| Compound | Case | Functional | Remark | pre-reactive complex energy relative to the separated reactants (free molecule and empty glass) [eV] |
|---|---|---|---|---|
| non-crystalline ZrO2 | reaction Zr-O + H2 → Zr-H + H-O of one molecule with one Zr-O bond, single 2.01 Å bond picked for low TS energy, attacked Zr 7-fold coordinated by O, leaving O 2-fold coordinated by Zr, bond angle at that O 150° | r²SCAN on r²SCAN+rVV10 geometries | not checked against measurements; a learned potential made the glass; the search is unsure in glasses with a metal | 0.41 |
| amorphous SiBCN containing 8 atomic percent hydrogen (modeled as Si28B24N54C8H10) | reaction Si-N + H2 → Si-H + H-N of one molecule with one Si-N bond, one 1.97 Å bond, chosen for its low-lying saddle point, between the attacked Si (bonded to 4 N) and the leaving N (bonded to 1 B and 3 Si, at 82°, 106° and 126° to the bond) | PBE0-D3(BJ) on r²SCAN+rVV10 geometries | not checked against measurements; the glass is a bond-switching model; this glass's gap and easiest reactions may be those of defects | -0.14 |
| porous organosilicate glass (SiCOH) with two methyl groups to three Si (modelled as Si27C18O45H54) | reaction Si-O + H2O → Si-OH + H-O of one molecule with one Si-O bond, at one 1.61 Å bond picked for a low transition state, with the attacked Si bonded to 4 O, and the leaving O to 2 Si at an angle of 133° to the bond | rev-vdW-DF2 on r²SCAN+rVV10 geometries | not checked against measurements; the glass is a bond-switching model | -0.38 |
| amorphous SiCN:H dielectric whose H atomic fraction is 39% (represented by Si36N22C28H54) | reaction Si-N + CH3OH → Si-OCH3 + H-N of one molecule with one Si-N bond, at one 1.79 Å bond selected for low product energy, attacked Si coordinated by 4 N, leaving N by 3 Si, Si–N–Si angles of 112° and 127° to the breaking bond | rev-vdW-DF2 on r²SCAN+rVV10 geometries | not checked against measurements; the glass is a bond-switching model | -0.50 |
| bridged organosilica glass (SiCOH) with 25% CH2 and 75% O bridges (simulated as Si32C16O48H32) | reaction Si-C + NH3 → Si-NH2 + H-C of one molecule with one Si-C bond, one bond chosen for a low TS, 1.88 Å long, coordination 1 O + 3 C at the attacked Si and 2 H + 2 Si at the leaving C, angles to the bond at that C 103°, 112°, 120° | r²SCAN on r²SCAN+rVV10 geometries | not checked against measurements; the glass is a bond-switching model | 1.03 |
| amorphous SiN:H containing 20 at.% hydrogen (modeled as Si44N62H26) | reaction Si-H + HBr → Si-Br + H2 of one molecule with one Si-H bond, at one Si–H bond of length 1.48 Å chosen for an energetically low product, with nearest neighbours 1 H and 3 N for the attacked atom and 1 Si for the leaving atom | PBE0-D3(BJ) on r²SCAN+rVV10 geometries | not checked against measurements; the glass is a bond-switching model | -0.79 |
| methyl-terminated OSG (SiCOH) with Me/Si = 1.0 (Si22C22O33H66 cell) | reaction Si-O + HF → Si-F + H-O of one molecule with one Si-O bond, at one Si–O–Si linkage of 132°, 1.63 Å breaking bond selected for a low-energy saddle point, target Si bonded to 3 O and 1 C, leaving O to 2 Si | PBE0-D3(BJ) on r²SCAN+rVV10 geometries | not checked against measurements; the glass is a bond-switching model | -0.49 |
| a-SiC:H (42 at.% H, Si40C44H60) | reaction Si-C + H2 → Si-H + H-C of one molecule with one Si-C bond, at one 1.97 Å bond picked for a low transition state, with the attacked Si bonded to 3 C and 1 Si, and the leaving C to 2 H and 2 Si at angles of 103°, 110° and 130° to the bond | r²SCAN+rVV10 | not checked against measurements; the glass is a bond-switching model | 0.74 |
| Si32P4O74 model of phosphosilicate glass with one phosphorus atom per eight silicon atoms | reaction Si-O + H2O → Si-OH + H-O of one molecule with one Si-O bond, for cleavage of one 1.65 Å bond chosen for its low final-state energy, with attack on Si bound to 4 O and the leaving-group O joining 1 P and 1 Si at 130° | PBE0-D3(BJ) on r²SCAN+rVV10 geometries | not checked against measurements; the glass is a bond-switching model | -0.39 |
| amorphous H12Si108 (a-Si:H, 10 at.% H) | reaction Si-Si + H2O → Si-OH + H-Si of one molecule with one Si-Si bond, reaction at one typical bond 2.34 Å long, with 4 Si around the attacked silicon and 4 Si around the outgoing one, whose remaining bonds lie 106°, 106° and 109° from the reacting bond | r²SCAN+rVV10 | not checked against measurements; a learned potential made the glass; some cells of the glass have a lower form | 1.07 |
| non-crystalline CaMgSi2O6 | reaction Si-O + H2O → Si-OH + H-O of one molecule with one Si-O bond, at one 1.61 Å bond chosen for a low-energy saddle point, where the Si under attack has 4 O neighbours and the leaving O has 1 Si and 3 Ca, its other bonds lying at 94°, 105° and 136° to this one | rev-vdW-DF2 on r²SCAN+rVV10 geometries | not checked against measurements; a learned potential made the glass; other bonds change too; the search is unsure in glasses with a metal | -0.61 |
| borophosphosilicate glass with a 3:2:14 molar ratio of boron to phosphorus to silicon (model composition Si28B6P4O75) | reaction B-O + NH3 → B-NH2 + H-O of one molecule with one B-O bond, attack on B in one BO3 unit, breaking a representative 1.35 Å bond to the O that bridges 1 B and 1 Si at 149° | rev-vdW-DF2 on r²SCAN+rVV10 geometries | not checked against measurements; the glass is a bond-switching model; other bonds change too | -0.74 |
| Si36O75H6 model of amorphous SiO2 with a 1:6 OH-to-Si ratio | reaction Si-O + H2O → Si-OH + H-O of one molecule with one Si-O bond, single typical site: bond length 1.62 Å, Si under attack with 4 O neighbors, departing O with 2 Si neighbors and a bond angle of 142° | PBE0-D3(BJ) on r²SCAN+rVV10 geometries | not checked against measurements; the glass is a bond-switching model | -0.66 |
| amorphous HfSiO4 | reaction Si-O + H2 → Si-H + H-O of one molecule with one Si-O bond, at one 1.6 Å bond picked for a low product, with the attacked Si bonded to 4 O, and the leaving O to 2 Si at an angle of 130° to the bond | rev-vdW-DF2 on r²SCAN+rVV10 geometries | not checked against measurements; a learned potential made the glass; the search is unsure in glasses with a metal | 0.00 |
| fluorosilicate glass (SiOF) with 7 atomic percent fluorine (model composition Si36F8O68) | reaction Si-F + H2 → Si-H + HF of one molecule with one Si-F bond, at one Si–F bond of length 1.58 Å chosen for an energetically low product, with nearest neighbours 1 F and 3 O for the attacked atom and 1 Si for the leaving atom | r²SCAN+rVV10 | not checked against measurements; the glass is a bond-switching model | 0.06 |
| non-crystalline Zr2Al2O7 | reaction Al-O + H2O → Al-OH + H-O of one molecule with one Al-O bond, one scissile bond (1.81 Å, chosen for a low TS), attacked Al center bound to 5 O, leaving-group O to 1 Al and 2 Zr at 101° and 125° to the scissile bond | r²SCAN+rVV10 | not checked against measurements; a learned potential made the glass; other bonds change too; the search is unsure in glasses with a metal | -0.01 |
| non-crystalline MgSiO3 | reaction Si-O + H2O → Si-OH + H-O of one molecule with one Si-O bond, one typical site, d(Si–O) = 1.61 Å, ∠Si–O–X = 82°, 99° and 113° to this bond, attacked Si coordination 4 O, leaving O coordination 1 Si + 3 Mg | r²SCAN on r²SCAN+rVV10 geometries | not checked against measurements; a learned potential made the glass; other bonds change too; the search is unsure in glasses with a metal | 0.25 |
| hydrogen-free a-SiOC containing 9 at.% carbon (Si42C10O64 cell) | reaction Si-C + NH3 → Si-NH2 + H-C of one molecule with one Si-C bond, at one 1.96 Å bond picked for a low product, with the attacked Si bonded to 3 O and 1 C, and the leaving C to 4 Si at angles of 105°, 106° and 127° to the bond | r²SCAN+rVV10 | not checked against measurements; the glass is a bond-switching model; other bonds change too | -0.59 |
| amorphous SiOCN containing 11 atomic percent hydrogen (modeled as Si40O40N18C10H14) | reaction Si-O + HF → Si-F + H-O of one molecule with one Si-O bond, at a single typical bond 1.63 Å long, where the attacked Si has 2 Si–O, 1 Si–N and 1 Si–C bonds and the leaving O has 2 O–Si bonds 126° apart | rev-vdW-DF2 on r²SCAN+rVV10 geometries | not checked against measurements; the glass is a bond-switching model | -0.72 |
| low-density a-SiO2 | reaction Si-O + H2O → Si-OH + H-O of one molecule with one Si-O bond, one site selected for a low-lying transition state and product, d(Si–O) = 1.63 Å, ∠Si–O–Si = 160°, attacked Si with 4 O neighbors, leaving O with 2 Si | rev-vdW-DF2 on r²SCAN+rVV10 geometries | not checked against measurements; the glass is a bond-switching model | -0.50 |
| Si-rich a-SiN:H with 13 at.% H (Si52N56H16 model) | reaction Si-Si + HF → Si-F + H-Si of one molecule with one Si-Si bond, one typical bond, r = 2.33 Å, attacked Si with CN_N = 3 and CN_Si = 1, leaving Si with CN_N = 2 and CN_Si = 2, leaving-atom angles to the bond 102°/111°/134° | r²SCAN+rVV10 | not checked against measurements; the glass is a bond-switching model | -0.49 |
| non-crystalline La2Si2O7 | reaction La-O + H2O → La-OH + H-O of one molecule with one La-O bond, single 2.16 Å bond picked for low TS energy, attacked La 6-fold coordinated by O, leaving O 3-fold coordinated by La with its other bonds at 127° and 138° to this one | rev-vdW-DF2 on r²SCAN+rVV10 geometries | not checked against measurements; a learned potential made the glass; other bonds change too; the search is unsure in glasses with a metal | -1.19 |
| non-crystalline Zn2SiO4 | reaction Si-O + H2O → Si-OH + H-O of one molecule with one Si-O bond, one scissile bond (1.62 Å, chosen for a low TS), attacked Si center bound to 4 O, leaving-group O to 1 Si and 2 Zn at 95° and 142° to the scissile bond | r²SCAN on r²SCAN+rVV10 geometries | not checked against measurements; a learned potential made the glass; other bonds change too; the search is unsure in glasses with a metal; includes a lasting rearrangement of the glass | -0.66 |
| amorphous SrTiO3 | reaction Sr-O + H2O → Sr-OH + H-O of one molecule with one Sr-O bond, at one 2.76 Å bond picked for a low transition state, with the attacked Sr bonded to 7 O, and the leaving O to 2 Ti and 2 Sr at angles of 93°, 95° and 135° to the bond | r²SCAN+rVV10 | not checked against measurements; a learned potential made the glass; other bonds change too; the search is unsure in glasses with a metal | -0.98 |
| amorphous SiCN:H dielectric whose H atomic fraction is 21% (represented by Si46N32C26H28) | reaction Si-H + HF → Si-F + H2 of one molecule with one Si-H bond, scissile bond 1.49 Å, one site picked for a low-lying TS, Si reaction center bound to 1 H, 1 N and 2 C, departing H bound to 1 Si | PBE0-D3(BJ) on r²SCAN+rVV10 geometries | not checked against measurements; the glass is a bond-switching model; other bonds change too; this glass's gap and easiest reactions may be those of defects | -0.37 |
| amorphous Al2SiO5 | reaction Al-O + HF → Al-F + H-O of one molecule with one Al-O bond, at one 1.8 Å bond picked as typical, with the attacked Al bonded to 4 O, and the leaving O to 1 Si and 2 Al at angles of 92° and 138° to the bond | r²SCAN on r²SCAN+rVV10 geometries | not checked against measurements; a learned potential made the glass; other bonds change too; the search is unsure in glasses with a metal | 0.81 |
| non-crystalline Na2Si2O5 | reaction Na-O + H2O → Na-OH + H-O of one molecule with one Na-O bond, at one 2.2 Å bond picked for a low transition state and for a low product, with the attacked Na bonded to 3 O, and the leaving O to 1 Si and 2 Na at angles of 87° and 145° to the bond | r²SCAN+rVV10 | not checked against measurements; a learned potential made the glass; other bonds change too; the search is unsure in glasses with a metal | -1.28 |
| non-crystalline HfAl2O5 | reaction Al-O + H2O → Al-OH + H-O of one molecule with one Al-O bond, for cleavage of one typical Al–O bond of length 1.77 Å, Al center bound to 4 O, departing O bound to 2 Al and 1 Hf, angles at O of 113° and 142° to the bond | rev-vdW-DF2 on r²SCAN+rVV10 geometries | not checked against measurements; a learned potential made the glass; other bonds change too; the search is unsure in glasses with a metal | 0.44 |
| Si40O70 model of amorphous SiOₓ with x = 1.75 | reaction Si-Si + H2O → Si-OH + H-Si of one molecule with one Si-Si bond, at one 2.35 Å bond picked for a low product and as typical, with the attacked Si bonded to 3 O and 1 Si, and the leaving Si to 3 O and 1 Si at angles of 102°, 103° and 132° to the bond | r²SCAN+rVV10 | not checked against measurements; the glass is a bond-switching model | -0.63 |
| methyl-terminated OSG (SiCOH) with Me/Si ≈ 0.33 (Si30C10O55H30 cell) | reaction Si-O + HF → Si-F + H-O of one molecule with one Si-O bond, single site chosen for low product energy, bond length: 1.63 Å, attacked Si coordination: 3 O + 1 C, leaving O coordination: 2 Si, bond angle at that O: 151° | r²SCAN on r²SCAN+rVV10 geometries | not checked against measurements; the glass is a bond-switching model | 0.00 |
| non-crystalline GeO2 | reaction Ge-O + HF → Ge-F + H-O of one molecule with one Ge-O bond, at one 1.76 Å bond picked as typical, with the attacked Ge bonded to O at 1.74, O at 1.76, O at 1.76 and O at 1.77 Å, and the leaving O to 2 Ge at an angle of 126° to the bond | r²SCAN+rVV10 | not checked against measurements; a learned potential made the glass | -0.50 |